First-principles data

H transfer from adsorbed CH3CH(CH3)OH to the surface, leaving adsorbed CH3CH(CH3)O, on Ir(111) already bearing 1.9 MeCp ligands per square nanometer, supercell area of 1.61 nm² by harmonic transition-state theory on r²SCAN+rVV10//rev-vdW-DF2 (remark: the same calculation in rev-vdW-DF2 missed its lab check on clean surfaces' barriers; any barrier to entering the layer is left out; may be too fast, as any rise to the separated fragments isn't counted) → log10 of the reaction probability per collision from the gas (300 °C, if the layer doesn't block it) -1.7
MoC (space group P-6m2), Zr migration by the vacancy mechanism, on Mo's site, paired with a vacancy of Mo, rich limits set by the pure elements or spontaneous vacancies, ignoring other compounds by RPBE on r²SCAN geometries (remark: the same calculation in r2SCAN missed its lab check; diffusion in real samples may be far faster) → activation energy of diffusion with equilibrium vacancies (Mo-rich) 8.05 eV, activation energy of diffusion with equilibrium vacancies (C-rich) 7.68 eV
conversion of adsorbed (CH3)3CNH2 to adsorbed CH3C(CH2)(CH3)NH2 plus adsorbed hydrogen on Ru(0001) covered beforehand by 2.9 TMM per nm², 1.02 nm² cell, tmm: trimethylenemethane by r²SCAN+rVV10//rev-vdW-DF2 (remark: the same calculation in rev-vdW-DF2 missed its lab check on clean surfaces' barriers) → activation barrier from the adsorbed reactant 0.67 eV, energy of the transition state relative to the gas-phase reactant 0.22 eV
α-quartz SiO2(10-10) with 7.6 vicinal silanols per nm², W atom (in F5W; bonded to 5 F, and to O of the surface) of the adsorbed product of the step O-H* + WF6 → O-WF5* + HF, coverage 0.76 per nm² by r²SCAN ΔSCF on r²SCAN+rVV10 geometries (remark: its lab check passed, but had no case like this; its calibration, in a metal, may not carry over; the product may have lower forms; less sure, as electrons probably drifted into a level that the hole pulls down; functionals disagree widely; less sure for a transition metal in a compound) → core-level W 4f7/2 binding energy (from the vacuum level of the adsorbate-free surface, calibrated to one measured line) 43.95 eV
amorphous Ga2O3, Ga atom (bonded to 4 O at 1.84 to 1.90 Å), defect-free, quenched sample 6 by LAK on r²SCAN geometries (remark: such values missed their lab check; a learned potential made the glass) → quadrupole coupling C_Q of ⁷¹Ga -18.7 MHz
individual Ni adatom at the Rh(111) B-step with triangular microfacets by transition-state theory on RPBE with PBEsol's prefactor (remark: the same calculation in r2SCAN+rVV10 missed its lab check on barriers; the prefactor is assumed, and may be tenfold off) → rate per path of descending the step by exchange (25 °C) 19000 s⁻¹, rate per path of descending the step by exchange (100 °C) 810000 s⁻¹, rate per path of descending the step by exchange (250 °C) 5.9e+07 s⁻¹, rate per path of descending the step by exchange (400 °C) 6.3e+08 s⁻¹
Al2 Au1 (space group Fm-3m), Ru diffusion via vacancies, substituting for Al, as a complex with a vacant Al site by optB86b-vdW on r²SCAN geometries (remark: not checked against measurements; an upper bound; activation energies built on it missed their lab check) → migration barrier (in all three dimensions) 2.28 eV, top of the highest hop in which the guest moves (above the lowest guest-vacancy pair) 1.87 eV
Mg diffusion along the coincidence interface of Mo(001) with TiN(001), matched at 8:9 surface cells, rotated by 45°, TiN strained by -0.7% and -0.7% by r²SCAN (remark: this method missed its lab check; an idealized interface) → migration barrier of the pair of substitutional Mg and a vacancy on Mo sites (along [010]) 1.76 eV, migration barrier of the pair of substitutional Mg and a vacancy on Mo sites (along [-100]) 1.76 eV, migration barrier of the Mg interstitial or interstitialcy (along [010]) 1.74 eV, migration barrier of the Mg interstitial or interstitialcy (along [-100]) 1.74 eV
an O vacancy with added F near the interface of Al2SiO5 on GaN(0001), 1.1 Å into the amorphous Al2SiO5 from interface 2, the N face, (000-1), of GaN against Al2SiO5 by HISS (remark: one site in one model; shallow levels aren't counted) → stable charge across the gap of GaN 1 e
W_Zn-doped MgZnO2 (Pmc21) at 6.25% site fraction, 1.3×10²¹ W/cm³, ordered alloy, periodic array of neutral dopants, at the undoped r2SCAN lattice, site symmetry 1, no spin-orbit coupling by LAK on r²SCAN geometries (remark: not checked against measurements; another form is close in energy, and other methods may prefer it) → calculated mean energy of the second-lowest majority-spin impurity band in the gap (above the valence band edge) 2.38 eV, calculated bottom of the second-lowest majority-spin impurity band in the gap (above the valence band edge) 2.37 eV, calculated top of the second-lowest majority-spin impurity band in the gap (above the valence band edge) 2.40 eV, filling of the second-lowest majority-spin impurity band in the gap 100 %, share on W of the second-lowest majority-spin impurity band in the gap 66 %, share on W's neighbors of the second-lowest majority-spin impurity band in the gap 16 %
pristine (111) facet of Al, ordered monolayer of the carboxylic acid C13H23F3O2 (R-COOH → RCOO* + ½ H2, R = 12,12,12-trifluorododecyl), 1-molecule cell, 4.84 molecules/nm² by rev-vdW-DF2 (remark: not checked against measurements; a thicker slab binds a little more weakly) → reaction energy per molecule (from the uncoated surface and the gas, negative if favourable) -2.71 eV, reaction energy per area (from the uncoated surface and the gas, negative if favourable) -13.1 eV/nm²
gas-phase reaction Ir(hfac)(CO)2 + Si2H6 → Ir(SiH3)2(hfac)(CO)2, hfac: hexafluoroacetylacetonate by transition-state theory with Eckart tunneling on PW6B95-D3(BJ)//ωB97X-D3(BJ) (remark: the same calculation in ωB97M-V missed its lab check on rates; may be far slower at low pressure) → log10 of the rate constant in cm³ molecule⁻¹ s⁻¹ (100 °C, high-pressure limit) -25.6, log10 of the rate constant in cm³ molecule⁻¹ s⁻¹ (200 °C, high-pressure limit) -23.3, log10 of the rate constant in cm³ molecule⁻¹ s⁻¹ (300 °C, high-pressure limit) -21.8, log10 of the rate constant in cm³ molecule⁻¹ s⁻¹ (400 °C, high-pressure limit) -20.8